DFT-r2SCAN run on NaIO2F2 in No. 63 finished: mean Na Bader volume = 8.4 Å3, mean I Bader volume = 16.1 Å3, mean O Bader volume = 17.7 Å3, mean F Bader volume = 16.6 Å3
DFT-r2SCAN run on Rb2SnH4 in No. 11 finished: r²SCAN bandgap excluding SOC = 2.38 eV
DFT-r2SCAN run on MgPuO4 in No. 14 finished: μ_0M_s = 0.30 T
DFT-r2SCAN run on Ce2HfTaN5 in No. 36 finished: heat of formation = -1.68 eV/atom